First-principles data

Within TASK, Al2Y (Fd-3m) (remark: not checked against measurements) is found to have a Sharvin conductance per unit area through the (001) plane of 0.400 ×10¹⁵ S/m², a Sharvin conductance per unit area through the (110) plane of 0.407 ×10¹⁵ S/m², a Sharvin conductance per unit area through the (111) plane of 0.405 ×10¹⁵ S/m² and a direction-averaged specific Sharvin conductance of 0.408 ×10¹⁵ S/m². Within GGA-PBEsol, ZrPtGe (Pnma) (r2SCAN-optimized geometry with lattice parameters b < a < c) (remark: its Fermi surface is small, so slight doping could change this greatly) is found to have a Sharvin conductance per unit area through the (111) plane of 0.0548 ×10¹⁵ S/m². Within HSE06 hybrid DFT, cubic perovskite SrNbO3 (relaxed using the r2SCAN functional) is found to have a Sharvin conductance per unit area through the (001) plane of 0.451 ×10¹⁵ S/m², a Sharvin conductance per unit area through the (110) plane of 0.515 ×10¹⁵ S/m² and a Sharvin conductance per unit area through the (111) plane of 0.531 ×10¹⁵ S/m². Within r2SCAN with spin–orbit coupling, B19 WIr (Pmma) (remark: not checked against measurements) is found to have a Sharvin conductance per unit area through the (111) plane of 0.939 ×10¹⁵ S/m² and a direction-averaged specific Sharvin conductance of 0.886 ×10¹⁵ S/m². aluminum diboride (P6/mmm) (relaxed using the r2SCAN functional) was studied in GGA-PBEsol, where its Sharvin conductance per unit area through the (0001) plane equals 1.03 ×10¹⁵ S/m², its Sharvin conductance per unit area through the (10-10) plane equals 0.769 ×10¹⁵ S/m², its Sharvin conductance per unit area through the (11-20) plane equals 0.732 ×10¹⁵ S/m² and its Sharvin conductance per unit area through the (10-11) plane equals 0.843 ×10¹⁵ S/m². Within HSE06 hybrid DFT, Ta3Be2 (P4/mbm) (relaxed using the r2SCAN functional) is found to have a Sharvin conductance per unit area through the (001) plane of 0.961 ×10¹⁵ S/m², a Sharvin conductance per unit area through the (100) plane of 0.677 ×10¹⁵ S/m², a Sharvin conductance per unit area through the (110) plane of 0.661 ×10¹⁵ S/m², a Sharvin conductance per unit area through the (101) plane of 0.917 ×10¹⁵ S/m² and a Sharvin conductance per unit area through the (111) plane of 0.880 ×10¹⁵ S/m². Mg4Rh7P6 (Im-3m) (r2SCAN structure) was studied in r2SCAN meta-GGA, where its Sharvin conductance per unit area through the (001) plane equals 0.234 ×10¹⁵ S/m², its Sharvin conductance per unit area through the (110) plane equals 0.249 ×10¹⁵ S/m² and its Sharvin conductance per unit area through the (111) plane equals 0.258 ×10¹⁵ S/m². YCu2Si2 (I4/mmm) was studied in GGA-PBEsol (remark: not checked against measurements), where its Sharvin conductance per unit area through the (001) plane equals 0.507 ×10¹⁵ S/m², its Sharvin conductance per unit area through the (100) plane equals 0.475 ×10¹⁵ S/m², its Sharvin conductance per unit area through the (110) plane equals 0.453 ×10¹⁵ S/m², its Sharvin conductance per unit area through the (101) plane equals 0.483 ×10¹⁵ S/m², its Sharvin conductance per unit area through the (111) plane equals 0.457 ×10¹⁵ S/m² and its direction-averaged specific Sharvin conductance equals 0.486 ×10¹⁵ S/m². LiBaGe2 (Pnma) (r2SCAN-optimized geometry with lattice parameters b < a < c) was studied in r2SCAN with spin–orbit coupling, where its Sharvin conductance per unit area through the (111) plane equals 0.217 ×10¹⁵ S/m². TaFeP (Pnma) (r2SCAN structure, axes b < a < c) was studied in r2SCAN meta-GGA, where its Sharvin conductance per unit area through the (001) plane equals 0.186 ×10¹⁵ S/m², its Sharvin conductance per unit area through the (100) plane equals 0.173 ×10¹⁵ S/m², its Sharvin conductance per unit area through the (010) plane equals 0.226 ×10¹⁵ S/m², its Sharvin conductance per unit area through the (110) plane equals 0.210 ×10¹⁵ S/m², its Sharvin conductance per unit area through the (101) plane equals 0.183 ×10¹⁵ S/m² and its Sharvin conductance per unit area through the (011) plane equals 0.221 ×10¹⁵ S/m². SrSn4 (Cmcm) (r2SCAN structure, axes a < c < b) was studied in LAK, where its Sharvin conductance per unit area through the (001) plane equals 0.462 ×10¹⁵ S/m², its Sharvin conductance per unit area through the (100) plane equals 0.583 ×10¹⁵ S/m², its Sharvin conductance per unit area through the (010) plane equals 0.477 ×10¹⁵ S/m², its Sharvin conductance per unit area through the (110) plane equals 0.572 ×10¹⁵ S/m², its Sharvin conductance per unit area through the (101) plane equals 0.549 ×10¹⁵ S/m² and its Sharvin conductance per unit area through the (011) plane equals 0.459 ×10¹⁵ S/m². LaCuGe2 (Cmcm) (r2SCAN structure, axes c < a < b) was studied in LAK, where its Sharvin conductance per unit area through the (111) plane equals 0.306 ×10¹⁵ S/m². α-zirconium monosilicide (structure optimized with r2SCAN, axes chosen so that a > c > b) was studied in r2SCAN with spin–orbit coupling, where its Sharvin conductance per unit area through the (001) plane equals 0.220 ×10¹⁵ S/m², its Sharvin conductance per unit area through the (100) plane equals 0.236 ×10¹⁵ S/m², its Sharvin conductance per unit area through the (010) plane equals 0.241 ×10¹⁵ S/m², its Sharvin conductance per unit area through the (110) plane equals 0.237 ×10¹⁵ S/m², its Sharvin conductance per unit area through the (101) plane equals 0.233 ×10¹⁵ S/m² and its Sharvin conductance per unit area through the (011) plane equals 0.239 ×10¹⁵ S/m². Within r2SCAN with spin–orbit coupling, YGe3 (Cmcm) (r²SCAN meta-GGA geometry, axes labelled b, a, c from longest to shortest) is found to have a Sharvin conductance per unit area through the (111) plane of 0.519 ×10¹⁵ S/m². RbAu5 (P6/mmm) (r2SCAN structure) was studied in GGA-PBEsol, where its Sharvin conductance per unit area through the (0001) plane equals 0.428 ×10¹⁵ S/m², its Sharvin conductance per unit area through the (10-10) plane equals 0.342 ×10¹⁵ S/m², its Sharvin conductance per unit area through the (11-20) plane equals 0.347 ×10¹⁵ S/m² and its Sharvin conductance per unit area through the (10-11) plane equals 0.426 ×10¹⁵ S/m². Pt5AgP (P4/mmm) (relaxed using the r2SCAN functional) was studied in LAK (remark: the lattice has imaginary phonons at 295 K in one or more functionals), where its Sharvin conductance per unit area through the (001) plane equals 0.805 ×10¹⁵ S/m², its Sharvin conductance per unit area through the (100) plane equals 0.798 ×10¹⁵ S/m², its Sharvin conductance per unit area through the (110) plane equals 0.797 ×10¹⁵ S/m², its Sharvin conductance per unit area through the (101) plane equals 0.818 ×10¹⁵ S/m² and its Sharvin conductance per unit area through the (111) plane equals 0.797 ×10¹⁵ S/m².